Computed values

DFT (r2SCAN) run on VCoPd in C2/m, no. 12 finished: shear modulus = 76.5 GPa, Young's modulus = 204 GPa, Poisson ratio = 0.33, density = 9.28 g/cm³, hydrostatic bulk modulus = 203 GPa, universal anisotropy index = 0.86
r²SCAN+U shifted to the HSE06 gap run on AlCrIrO6 in P4_2nm, no. 102 finished: refractive index at 589 nm (across c) = 1.17, refractive index at 589 nm (along c) = 1.87
DFT (r2SCAN) run on Ca3Ir2Sn4 in C2/m, no. 12 finished: electrons per atom (filled shells, Ir 5d) = 8.4, band centre from the Fermi level (filled shells, Ir 5d) = -2.26 eV, electrons per atom (filled shells, Sn 5s) = 1.6, band centre from the Fermi level (filled shells, Sn 5s) = -7.54 eV, electrons per atom (filled shells, Sn 5p) = 3.1, band centre from the Fermi level (filled shells, Sn 5p) = -2.69 eV
r²SCAN+SOC run on Li2CdGeS4 in Pmn21 finished: valence spin splitting = 0.00 meV, valence spin splitting coefficient α = 0.05 eV Å, conduction spin splitting = 0.00 meV
r²SCAN+rVV10 run on BaLaAlSe4 in P2_1/m, no. 11 finished: electron density of states mass = 0.64 m_e, effective density of conduction states at 300 K = 1.3e+19 per cm³, distance to the next conduction band = 0.88 eV, hole mass = 0.59 m_e, hole density of states mass = 1.2 m_e, effective density of valence states at 300 K = 3.4e+19 per cm³
DFT (r2SCAN) run on Ta2V3Cu in P6_3/mmc, no. 194 finished: unscreened plasma energy of free electrons = 2.93 eV, least unscreened plasma energy over polarisations = 2.88 eV, lowest plasmon = 19.66 eV, plasmonic quality −ε1/ε2 at 633 nm = 0.00, sunlight absorbed by an opaque piece = 37 %, daylight through a 10 nm film = 17 %
r²SCAN+rVV10 run on Sr2Te2S5 in P-1 finished: electron mass (at 12° from b) = 0.38 m_e, electron mass (at 19° from the normal to the ab plane) = 0.71 m_e, electron mass (at 22° from a) = 3.8 m_e
DFT (r2SCAN) run on BaSrNb2O6 in P4/mmm finished: width of hyperbolic range = 0.00 eV, mean interband ε2 from 800 to 2500 nm = 0.28